| formula | system | functional | remark | initial-state O 1s binding-energy shift (relative to its element's mean in the defect-free film) [eV] | initial-state O 1s binding-energy shift (relative to the same atom without the defect) [eV] |
|---|---|---|---|---|---|
| amorphous Ga-Zn oxide (Ga:Zn = 1:5) | O atom (bonded to 1 Ga and 3 Zn; 2.80 Å from the defect) at an O vacancy holding one H (charge +1; as H on metal; the missing O was bonded to 1 Ga and 3 Zn; nearest metals Ga at 1.7 Å, Zn at 2.0 Å, Zn at 2.3 Å, Zn at 2.4 Å and Zn at 3.4 Å) | r²SCAN | not checked against measurements; a learned potential made the glass; without the cell's charged background, about 0.2 eV higher per unit of positive charge; with the core hole its sign may differ | -0.09 | 0.19 |
| amorphous InGaZnO_x (In/Ga/Zn molar ratio 2/3/1) | O atom (bonded to 2 In and 2 Ga; 2.82 Å from the defect) at an O vacancy (charge 0; the missing O was bonded to 2 In and 2 Ga; nearest metals Ga at 1.6 Å, In at 1.8 Å, In at 2.5 Å, Ga at 2.8 Å and Zn at 2.9 Å) | r²SCAN | not checked against measurements; a learned potential made the glass; with the core hole its sign may differ | 0.07 | 0.09 |
| low-density a-InGaZnO4 (ρ = 5.53 g/cm³) | O atom (bonded to 1 In and 2 Ga; 3.82 Å from the defect) at two interstitial H from a split H2 (charge 0; as one H on metal and a hydroxyl; the metals nearest to either H are Zn at 1.7 Å, Zn at 1.7 Å, Zn at 2.3 Å, Ga at 2.4 Å and Ga at 2.6 Å) | r²SCAN | not checked against measurements; a learned potential made the glass; with the core hole its sign may differ | 0.27 | 0.06 |
| amorphous In-Ga oxide (In:Ga = 2:1) | O atom (bonded to 1 In and 2 Ga; to 2 In and 2 Ga without the defect; 2.14 Å from the defect) at an O vacancy (charge +2; the missing O was bonded to 2 In and 2 Ga; nearest metals Ga at 2.3 Å, Ga at 2.3 Å, In at 2.4 Å, In at 2.4 Å and In at 3.6 Å) | r²SCAN | not checked against measurements; a learned potential made the glass; without the cell's charged background, about 0.2 eV higher per unit of positive charge; with the core hole its sign may differ | 0.65 | 0.56 |
| non-crystalline In-Ga oxide of metal composition In:Ga = 1:2 | O atom (bonded to 3 Ga; 3.84 Å from the defect) at interstitial H (charge -1; as a hydroxyl; nearest metals Ga at 2.5 Å, Ga at 2.6 Å, In at 2.6 Å, Ga at 2.8 Å and In at 2.8 Å) | r²SCAN | not checked against measurements; a learned potential made the glass; metals trap two of the electrons, and in HSE06 such forms are almost never as stable as charge +1; includes a lasting rearrangement of the glass; without the cell's charged background, about 0.2 eV higher per unit of positive charge; with the core hole its sign may differ | 0.15 | 0.04 |
| non-crystalline In-Zn oxide of metal composition In:Zn = 5:1 | O atom (bonded to 3 In and 1 Zn; 2.94 Å from the defect) at an O vacancy (charge 0; the missing O was bonded to 1 In and 2 Zn; nearest metals Zn at 1.6 Å, Zn at 1.6 Å, In at 1.8 Å, In at 3.1 Å and In at 3.6 Å) | r²SCAN | not checked against measurements; a learned potential made the glass; with the core hole its sign may differ | 0.15 | -0.01 |
| non-crystalline Ga-Zn oxide of metal composition Ga:Zn = 1:1 | O atom (bonded to 2 Ga and 1 Zn; 3.22 Å from the defect) at interstitial H (charge -1; as a hydroxyl; nearest metals Zn at 2.5 Å, Zn at 2.6 Å, Zn at 3.0 Å, Ga at 3.0 Å and Zn at 3.2 Å) | r²SCAN | not checked against measurements; a learned potential made the glass; metals trap two of the electrons; without the cell's charged background, about 0.2 eV higher per unit of positive charge; with the core hole its sign may differ | -0.05 | -0.01 |
| non-crystalline Ga-Zn oxide of metal composition Ga:Zn = 5:1 | O atom (bonded to 2 Ga; 3.20 Å from the defect) at an O vacancy with one H 2.9 Å away (charge -1; as H on metal; the missing O was bonded to 3 Ga; the metals nearest to the vacant site are Ga at 1.5 Å, Ga at 1.6 Å, Ga at 2.1 Å, Ga at 3.1 Å and Ga at 3.5 Å) | r²SCAN | not checked against measurements; a learned potential made the glass; metals trap two of the electrons; without the cell's charged background, about 0.2 eV higher per unit of positive charge; with the core hole its sign may differ | -0.80 | -0.19 |